* P2SeO7 (space group Pa-3): r2SCAN Bader partial charge averaged over P sites 3.91 e, Bader partial charge averaged over Se sites 2.27 e, Bader partial charge averaged over O sites -1.44 e
* TlPuTeO6 (space group Ima2): r2SCAN+U Bader partial charge averaged over Tl sites 0.85 e, Bader partial charge averaged over Pu sites 2.71 e, Bader partial charge averaged over Te sites 3.48 e, Bader partial charge averaged over O sites -1.17 e
* Li6Zr6HCl18 (space group P1): r2SCAN Bader partial charge averaged over Li sites 0.92 e, Bader partial charge averaged over Zr sites 1.54 e, Bader partial charge averaged over H sites -0.80 e, Bader partial charge averaged over Cl sites -0.78 e
* iridium boride Ir₃B₂ (space group Fdd2): r2SCAN Bader partial charge averaged over Ir sites -0.20 e, Bader partial charge averaged over B sites 0.30 e
* La5AsS4 (space group I4/mmm): r2SCAN+rVV10 Bader partial charge averaged over La sites 1.60 e, Bader partial charge averaged over As sites -1.74 e, Bader partial charge averaged over S sites -1.56 e
* Ti₃Co₂In intermetallic (space group P4/mmm): r2SCAN Bader partial charge averaged over Ti sites 1.17 e, Bader partial charge averaged over Co sites -1.35 e, Bader partial charge averaged over In sites -0.81 e
* BaPdSb (space group I41md): r2SCAN+rVV10 Bader partial charge averaged over Ba sites 1.30 e, Bader partial charge averaged over Pd sites -0.71 e, Bader partial charge averaged over Sb sites -0.59 e
* TaWMn₄ intermetallic (space group F4̄3m): r2SCAN Bader partial charge averaged over Ta sites 0.94 e, Bader partial charge averaged over W sites -0.14 e, Bader partial charge averaged over Mn sites -0.20 e